Computed values

| compound | symmetry | system | functional | remark | result |
|---|---|---|---|---|---|
| full-Heusler Fe2TiGe | Fm-3m | - | r²SCAN+rVV10 | - | volume per atom 11.7 Å3/atom |
| Ag2AuGe | Pmm2 | - | r²SCAN | - | D_calc 11.48 g/cm³; energy above the convex hull of competing phases 168 meV/atom; cohesive energy (E_coh) 3.14 eV/atom; DOS at E_F 0.28 per eV per atom |
| LiAl3GeSb2 | Imm2 | temperature: 300, carriers: holes, doping: 19 | AMSET in r²SCAN with spin-orbit coupling | - | μ_h (AMSET, 300 K) 614 cm² V⁻¹ s⁻¹; p-type Seebeck coefficient S (10¹⁹ cm⁻³, 300 K, AMSET) 203 μV/K; maximum p-type power factor at 300 K from AMSET 24.1 μW/(cm K²) |
| SrZnSnBi | I4/mmm | - | r²SCAN | - | D_calc 6.81 g/cm³; energy above the convex hull of competing phases 122 meV/atom; cohesive energy (E_coh) 2.63 eV/atom; DOS at E_F 0.25 per eV per atom |
| SrCaNb2O6 | Pmn21 | - | r²SCAN | - | ΔR between polarizations at 633 nm 20 points; a* − b* 16 |
| LiHf3N4 | Pm-3m | - | G₀W₀@r²SCAN | - | τ_e at 2 eV (G₀W₀) 7.4 fs; single-shot GW inelastic MFP of excited electrons at 2 eV 7.8 nm; single-shot GW inelastic MFP of excited electrons at 5 eV 1.4 nm; quasihole lifetime at 2 eV from one-shot GW 15.9 fs; hole IMFP at 2 eV (G0W0) 5.6 nm |
| K4Ca(CN2)3 | R-3m | - | r²SCAN | - | D_calc 2.28 g/cm³; energy above the convex hull of competing phases -12 meV/atom; cohesive energy (E_coh) 4.81 eV/atom |
| Mn2FeO3 | P2 | - | r²SCAN+U | - | bulk modulus B 161 GPa |
| CePd6O8 | Cmmm | - | r²SCAN | - | D_calc 7.84 g/cm³; energy above the convex hull of competing phases 103 meV/atom; cohesive energy (E_coh) 4.53 eV/atom |
| LiAlTe2 | I-42d | - | HSE06 | - | calculated smallest valence-to-conduction band separation at the same k-point 3.08 eV |
| Ta2CAs | P63/mmc | - | r²SCAN | - | D_calc 13.12 g/cm³; energy above the convex hull of competing phases -1 meV/atom; cohesive energy (E_coh) 7.27 eV/atom; DOS at E_F 0.28 per eV per atom |
| FeGa2N3 | Cmc21 | - | r²SCAN, with HSE06's ε∞ | - | static relative permittivity 11.2 |
| Sc3SeS2 | Fddd | - | r²SCAN | - | bulk modulus B 98 GPa |
| Cu2ZnSiTe2S2 | C2 | - | r²SCAN | - | volume per atom 21.9 Å3/atom |
| W2RhPt3 | Pmm2 | - | r²SCAN | - | volume per atom 14.9 Å3/atom |
| MgSi10C10 | R3m | - | PBEsol | - | bulk modulus B 203 GPa |
| CmVO4 | I41/a | - | r²SCAN+U | - | shear modulus 58 GPa; E-modulus 153 GPa |
| (011)-oriented Co3NiB2 surface | Pma2 | - | r²SCAN | - | surface energy σ 2.83 J m⁻² |
| BaNiO3 | P63cm | temperature: 300 | r²SCAN+U | - | lattice thermal conductivity along the most conductive direction at 300 K (BTE, r2SCAN+U) 39.52 W m-1 K-1; orientation-averaged κ_ph at 300 K with all elements monoisotopic (Boltzmann transport, r2SCAN with a Hubbard U correction) 16.08 W m-1 K-1; Γ_4ph/Γ_total of heat-carrying phonons at 300 K (r2SCAN+U, BTE) 11.7 %; r2SCAN+U BTE phonon MFP at 50% thermal conductivity accumulation at 300 K 21.5 nm; lattice thermal conductivity along the a axis at 300 K from the Boltzmann transport equation with r2SCAN+U 2.66 W m-1 K-1; b-axis lattice thermal conductivity κ_l at T = 300 K from Boltzmann transport theory at the r²SCAN+U level 2.66 W m-1 K-1 |
| Ti2Nb2O9 | Pmmn | - | r²SCAN | - | D_calc 3.82 g/cm³; energy above the convex hull of competing phases 44 meV/atom; cohesive energy (E_coh) 6.72 eV/atom |
| AcN | Fm-3m | - | r²SCAN | - | shear modulus 63 GPa; E-modulus 159 GPa |
| CuBO2 | I-42d | - | HSE06 | - | calculated band gap E_g 2.89 eV |
| Ag2Zn2GeSiTe6 | P21 | - | an optimally tuned hybrid (PBE-based) | - | tuned short-range Hartree–Fock exchange fraction 31.3 %; position variance ⟨r²⟩ − ⟨r⟩² of the tuning Wannier function 3.14 Å² |
| YbFe3NiSb12 | R-3 | - | r²SCAN | with spin-orbit coupling | energy above the convex hull of competing phases 42 meV/atom |